Q: What does r2SCAN+rVV10 give for the ligand transfer F* + AlH(CH3)2 → H* + AlF(CH3)2, which hands H to a top Ga atom (originally bonded to 5 F) on GaF3(01-12) at its fivefold site (2.01 nm² cell) (remark: this method missed its lab check on barriers; a barrierless path may exist; a higher saddle may lie on the way; a lower path may exist; the saddle covers only a later part of the step; the saddle may be that of another motion)?
A: The activation barrier (from the start of the path) is 0.01 eV, the transition-state energy (relative to the separated reactants) is -2.86 eV and the overall barrier (largest rise from any state to a later one, desorption included) is 2.72 eV.

Q: What does rev-vdW-DF2//r2SCAN+rVV10 give for the reaction SiH4(g) → SiH3* + H* (dissociative adsorption) at two top atoms that face each other across a trough (bare Si and bare Si) on H-terminated Si(110) except at the reaction site (1.25 nm² cell) (remark: r2SCAN+rVV10 missed its lab check on barriers; a barrierless path may exist)?
A: The activation barrier (from the adsorbed state) is 0.05 eV, the transition-state energy (relative to the separated reactants) is -0.13 eV, the reverse barrier is 2.21 eV and the overall barrier (largest rise from any state to a later one) is 0.05 eV.

Q: What does RPBE//r2SCAN+rVV10 give for the ligand transfer F* + AlH(CH3)2 → H* + AlF(CH3)2, which hands H to a top Al atom (originally bonded to 5 F) on non-crystalline AlF3 (1.39 nm² cell) (remark: r2SCAN+rVV10 missed its lab check on barriers; a higher saddle may lie on the way; one site of one small amorphous model; the barrier may be largely the molecule's release from another site)?
A: The activation barrier (from the adsorbed state) is 0.74 eV, the transition-state energy (relative to the separated reactants) is -0.29 eV and the reverse barrier (from the adsorbed products) is 0.51 eV.

Task: estimate the r2SCAN+rVV10 result for the etch step CH3Cl(g) → CH3 (on 1 O) + Cl (on 1 Al), with the surface's O-Al and O-Al formed, and O-Al parted (CH3Cl breaking its C-Cl bond) on bare a-Al2O3 (1.11 nm² cell) (remark: not checked against measurements; one patch of a glass that a learned potential made).
Answer: activation barrier (from the adsorbed state) 0.97 eV, transition-state energy (relative to the separated reactants) 0.12 eV and reverse barrier 1.75 eV

Q: What does r2SCAN+rVV10 give for the ligand transfer F* + Si(CH3)3(NMe2) → NMe2* + SiF(CH3)3, which hands NMe2 to a top Ga atom (originally bonded to 3 F and 2 O) on (010) surface of fluorinated β-Ga2O3, 11.6 F atoms/nm² (1.37 nm² cell) (remark: this method missed its lab check on barriers; the surface is metastable, as it has a lower form)?
A: The activation barrier (from the adsorbed state) is 1.03 eV, the transition-state energy (relative to the separated reactants) is -0.82 eV and the reverse barrier (from the adsorbed products) is 0.47 eV.

Task: estimate the r2SCAN+rVV10 result for the etch step (*Ge)GeF3 + HCl(g) → *GeH + GeClF3(g) (HCl breaking the last Ge-Ge back bond; once the site has reacted with 2 F2) on F-terminated Ge(100)-(2×1) (one F per dimer atom) (1.28 nm² cell) (remark: this method missed its lab check on barriers; other bonds change too).
Answer: activation barrier (from the adsorbed state) 1.59 eV and transition-state energy (relative to the separated reactants) 1.18 eV

Task: estimate the RPBE//r2SCAN+rVV10 result for the reaction O-H* + InMe2(dmp) → O-InMe2* + NMe2Pr (first ligand exchange; dmp = 3-dimethylaminopropyl) on hydroxylated bixbyite In2O3(111) with 3.4 bridging OH/nm² (1.78 nm² cell) (remark: r2SCAN+rVV10 missed its lab check on barriers; a higher saddle may lie on the way).
Answer: activation barrier (from the adsorbed state) 0.79 eV, transition-state energy (relative to the separated reactants) 1.47 eV and reverse barrier (from the adsorbed products) 1.64 eV

Q: What does HSE06-D3(BJ)//r2SCAN+rVV10 give for the reaction Ga(CH3)3(g) + NH2* → NH(Ga(CH3)2)* + CH4(g) (exchange with a surface group; the two bonds swap partners) at a surface In atom on otherwise clean InN(10-10) surface (a neighbouring N bears H, 1.61 nm² cell) (remark: not checked against measurements; a barrierless path may exist; a higher saddle may lie on the way; a lower path may exist; the surface rearranged as it relaxed)?
A: The activation barrier (from the adsorbed state) is 2.36 eV, the transition-state energy (relative to the separated reactants) is 0.25 eV and the reverse barrier (from the adsorbed products) is 1.62 eV.